DFT results

| formula | case | method | remark | minimum bond distance r_min(Ir–Ir) [Å] | maximum Ir–Ir bond length [Å] | d(Ir–Cl_ads) [Å] |
|---|---|---|---|---|---|---|
| Ir(111)-(2×2) with 0.25 ML of O in fcc sites | surface Ir atom (bonded to 9 Ir, and to Cl of the adsorbate; 1.2 Å below the adsorbate-free surface's top heavy atom) beside intact adsorbed SiCl2, areal coverage of 0.98 per square nanometer | r²SCAN+rVV10 | a bond of the surface opens | 2.70 | 2.77 | 2.46 |